CdAs2 (space group I4122) by r2SCAN+rVV10 → formation energy -0.13 eV/atom [experiment: formation enthalpy = -17.5 kJ/mol (tetragonal, 298 K)]
Pbcn FeAl$_{3}$Si$_{2}$ (100)/P4/nmm LaCuOS (101) by r2SCAN+rVV10 → shortest film–substrate distance 1.73 angstrom, interface dipole potential 1.24 eV
Y$_{3}$Pa$_{4}$C$_{10}$ (space group C2/m) by DFT (r2SCAN) → minimal coincident interface area with diamond(001) within 2% mismatch 57 Å²
P6$_{3}$/mmc Pt$_{2}$B (0001)/P$\bar{1}$ Bi$_{4}$O$_{7}$ (110) by r2SCAN+rVV10 → shortest film–substrate distance 2.00 angstrom, interface dipole potential 1.11 eV